r²SCAN run on Mg₂La₅N₆ (space group No. 194) finished: formation enthalpy = -1.33 eV per atom